Simulation summary

ruthenium (space group P6₃/mmc, No. 194), ordered alloy with arsenic at a site fraction x = 1/16 on the ruthenium sublattice, neutral Ru15As cell of symmetry P-6m2, in tension along [0001], other stresses relaxed by DFT-r2SCAN (remark: run without spin, though a magnetic state lies lower at the highest stress) → true tensile stress (at 1% tensile strain) 4.73 GPa, true tensile stress (at 2.5% tensile strain) 11.3 GPa, true tensile stress (at 5% tensile strain) 20.8 GPa, true tensile stress (at 7.5% tensile strain) 28.4 GPa, true tensile stress (at 8.8% tensile strain) 31.2 GPa, true tensile stress (at 10% tensile strain) 33.2 GPa
indium phosphide (space group P6₃mc, No. 186), wurtzite structure, in tension along [2-1-10], other stresses relaxed by DFT-PBEsol → true tensile stress (at 15% tensile strain) 8.93 GPa, true tensile stress (at 17.5% tensile strain) 9.55 GPa, true tensile stress (at 20% tensile strain) 9.97 GPa, true tensile stress (at 22.5% tensile strain) 10.1 GPa, true tensile stress (at 23.8% tensile strain) 10.0 GPa
Mo (space group Im-3m), ordered alloy with S on 1 of 16 Mo sites, neutral Mo15S cell of symmetry P4mm, in tension along [100], other stresses relaxed by DFT-r2SCAN (remark: the cell distorts with no load, and only one orientation of that was followed) → true tensile stress (at 15% tensile strain) 21.1 GPa, true tensile stress (at 17.5% tensile strain) 21.0 GPa, true tensile stress (at 20% tensile strain) 20.4 GPa
barium stannate (space group Pm3̄m, No. 221), cubic perovskite structure, in tension along [100], other stresses relaxed by RPBE → true tensile stress (at 1% tensile strain) 1.82 GPa, true tensile stress (at 2.5% tensile strain) 4.21 GPa, true tensile stress (at 5% tensile strain) 7.44 GPa
sodium chloride (space group Fm3̄m, No. 225), in tension along [111], other stresses relaxed by DFT-r2SCAN → true tensile stress (at 15% tensile strain) 5.64 GPa, true tensile stress (at 17.5% tensile strain) 6.56 GPa, true tensile stress (at 20% tensile strain) 7.43 GPa
boron arsenide (space group F4̄3m, No. 216), in tension along [211], other stresses relaxed by DFT-r2SCAN → true tensile stress (at 1% tensile strain) 3.12 GPa, true tensile stress (at 2.5% tensile strain) 7.53 GPa, true tensile stress (at 5% tensile strain) 14.2 GPa, true tensile stress (at 7.5% tensile strain) 19.8 GPa, true tensile stress (at 10% tensile strain) 24.4 GPa, true tensile stress (at 12.5% tensile strain) 27.8 GPa
equiatomic iron-cobalt (space group Pm3̄m, No. 221), in tension along [100], other stresses relaxed by RPBE → true tensile stress (at 1% tensile strain) 1.44 GPa, true tensile stress (at 2.5% tensile strain) 3.49 GPa, true tensile stress (at 5% tensile strain) 6.45 GPa, true tensile stress (at 7.5% tensile strain) 8.90 GPa, true tensile stress (at 10% tensile strain) 10.7 GPa, true tensile stress (at 12.5% tensile strain) 11.9 GPa
copper (space group Fm3̄m, No. 225), ordered alloy with zirconium at a site fraction x = 1/16 on the copper sublattice, neutral Cu15Zr cell of symmetry Fmmm, in tension along [110], other stresses relaxed by DFT-r2SCAN → true tensile stress (at 1% tensile strain) 1.08 GPa, true tensile stress (at 2.5% tensile strain) 2.32 GPa, true tensile stress (at 3.8% tensile strain) 3.03 GPa, true tensile stress (at 4.4% tensile strain) 3.22 GPa, true tensile stress (at 5% tensile strain) 3.41 GPa, true tensile stress (at 6.2% tensile strain) 3.44 GPa
gallium nitride (space group P6₃mc, No. 186), ordered alloy with scandium at a site fraction x = 1/8 on the gallium sublattice, wurtzite structure, neutral Ga7ScN8 cell of symmetry P3m1, in tension along [0001], other stresses relaxed by RPBE → true tensile stress (at 13.8% tensile strain) 22.4 GPa, true tensile stress (at 15% tensile strain) 17.9 GPa